DFT-r2SCAN predicts that a manganese substitutional on titanium in Ti2CrCo [Fm-3m] (on 1 of 16 sublattice sites) (remark: doubtful) has a substitution energy of -0.1 eV. r²SCAN+D3(BJ) predicts that Rh substituting for Se (site 1 of 3) in HfSe3 [P21/m] (1 in 24) has a substitution energy of 1.8 eV. PET-OMAD-S (machine-learned potential) gives a mercury substitutional on gallium in ZrCu2Ga [Fm-3m] (on 1 of 8 sublattice sites) a substitution energy of 0.5 eV. PET-OMat-S (machine-learned potential) gives Ni substituting for Sn in Au5Sn [R32] (1 in 4) a substitution energy of 0.7 eV.